clean wz-ZnO(10-10) surface, ordered monolayer of the phosphonic acid C12H24F3O3P (R-PO(OH)2 → RPO3H* + H*, R = 12,12,12-trifluorododecyl, H* on a surface anion), 3.98 molecules per nm², 2 per cell | BEEF-vdW on rev-vdW-DF2 geometries (remark: this kind of calculation missed its lab check; such changes were mostly too negative; protons moved, so the layer isn't quite the equation's product) | change in work function after coating, taken as the vacuum-level step with band bending neglected: 0.89 eV
clean RuAl(110), ordered monolayer of the phosphonic acid C8H19O3P (R-PO(OH)2 → RPO3* + H2, R = octyl), 3.99 molecules per nm², 1 per cell | rev-vdW-DF2 (remark: this kind of calculation missed its lab check; r2SCAN+rVV10's magnetism here may be an artefact; such changes were mostly too negative) | work function shift relative to the uncoated surface: -1.34 eV
hydroxylated α-Al2O3(0001) (15.3 bridging OH/nm²), ordered monolayer of the aminosilane C10H16F9NSi (O-H* + R-SiMe2(NMe2) → O-SiMe2R* + HNMe2, R = 1H,1H,2H,2H-perfluorohexyl), 2.04 molecules per nm², 2 per cell | r2SCAN+rVV10 on rev-vdW-DF2 geometries (remark: this kind of calculation missed its lab check; such changes were mostly too negative) | change in work function after coating, taken as the vacuum-level step with band bending neglected: 1.04 eV
Ir(111) (clean surface), ordered monolayer of the alkyne C20H38 (R-C≡CH → RCC* + ½ H2, R = octadecyl), 3.93 molecules per nm², 1 per cell | optB88-vdW on rev-vdW-DF2 geometries (remark: this kind of calculation missed its lab check; such changes were mostly too negative; noisy by about 0.05 eV) | work function shift relative to the uncoated surface: -1.83 eV
Pt(111) (clean surface), ordered monolayer of the phosphonic acid C10H6F17O3P (R-PO(OH)2 → RPO3* + H2, R = 1H,1H,2H,2H-perfluorodecyl), 3 molecules per nm², 1 per cell | optB88-vdW on rev-vdW-DF2 geometries (remark: this kind of calculation missed its lab check; such changes were mostly too negative; noisy by about 0.05 eV) | work function shift relative to the uncoated surface: 0.63 eV
bare Al(111), ordered monolayer of the phosphonic acid C8H19O3P (R-PO(OH)2 → RPO3* + H2, R = octyl), 3.63 molecules per nm², 1 per cell | BEEF-vdW on rev-vdW-DF2 geometries (remark: this kind of calculation missed its lab check; such changes were mostly too negative; a thicker slab binds a little more weakly) | work function shift relative to the uncoated surface: -1.03 eV
adsorbate-free rutile-type SnO2(110), ordered monolayer of the amine C10H6F17N (R-NH2 → RNH2*, R = 1H,1H,2H,2H-perfluorodecyl), 2.33 molecules per nm², 1 per cell | BEEF-vdW on rev-vdW-DF2 geometries (remark: this kind of calculation missed its lab check; sensitive to the slab's thickness; such changes were mostly too negative) | change in work function after coating, taken as the vacuum-level step with band bending neglected: -1.41 eV
bare Ta(110), ordered monolayer of the alkyne C6H10 (R-C≡CH → RCC* + ½ H2, R = butyl), 3.72 molecules per nm², 2 per cell | BEEF-vdW on rev-vdW-DF2 geometries (remark: this kind of calculation missed its lab check; such changes were mostly too negative) | work function shift relative to the uncoated surface: -0.82 eV